Simulation summary

- YMnSiN [P4/nmm]: HSE06 calculated band gap 0.0 eV
- ordered Sn0.25Si0.75O2 [P3]: r2SCAN-L volume 17 Å³ per atom